Simulation summary

ytterbium ruthenium germanide (YbRu2Ge2) (space group I4/mmm, No. 139) was studied in PBEsol (remark: doubtful: the average over energy may be far from the value at the Fermi level itself, and can even change the other way), where its N(E) within ~0.2 eV of EF equals 2.567 states/eV per atom. Within vdW-DF-C09, V(Au)⁰ (next to 1 Au, 1 In and 6 Sn) in intermetallic AuCuInSn3 (space group P3m1, No. 156) (36-atom host supercell) is found to have a N(E) within ~0.4 eV of EF of 0.412 states/eV per atom. Sb(Te) (4-fold site) in cesium telluride (Cs2Te3) (space group Immm, No. 71) (1 in every 21 substituted) was studied in r2SCAN+rVV10, where its total spin moment ms of the cell equals 1 Bohr magnetons and its max. atomic spin moment ms equals 0.365 Bohr magnetons. A (100) film of Ba6CaMg (about 10 Å thick ({110} on the underlying tetragonal axes), with Li for the outermost Ca) was studied in HSE06 (remark: doubtful: this k-mesh is coarse for a metal), where its E_vac − EF equals 2.3 eV. Within HSE06, Pt(Ag) in intermetallic PdAg3 (space group P63/mmc, No. 194) (1 in every 18 substituted) is found to have a N(E) within ~0.4 eV of EF of 0.248 states/eV per atom. A (11-20) slab of B5PAs3Sb (space group R3m, No. 160) (6.8 Å thick layer) was studied in r2SCAN, where its conduction band minimum below the vacuum level equals 4.7 eV. Within r2SCAN, a (010) slab of intermetallic NbW2Mo (thickness ≈ 9 Å, indices referred to the ordered cell) is found to have an E_vac − EF of 4.6 eV. intermetallic Ta3VW4 (space group P4/mmm, No. 123) was studied in PET-OMAD-S (machine-learned potential), where its K0 equals 235 GPa. Within rVV10, V(Sn)⁰ (site 3 of 3) in TiSn3S6Se2 (space group P3m1, No. 156) (36-atom host supercell) is found to have a calculated gap between the highest occupied and lowest unoccupied levels of 0.000 eV. A (010) slab of nickel arsenic sulfide (space group Pca21, No. 29) (16.8 Å thick layer) was studied in HSE06, where its E_vac − EF equals 5.1 eV. Within mBEEF, a (101) slab of copper phosphide (Cu2P) (space group P4/nmm, No. 129) (12.2 Å thick layer) is found to have a N(E) within ~0.2 eV of EF of 0.300 states/eV per atom. Within BEEF-vdW, a (001) slab of intermetallic Hf2IrPd (thickness ≈ 9 Å, indices referred to the ordered cell) is found to have a N(E) within ~0.2 eV of EF of 0.700 states/eV per atom.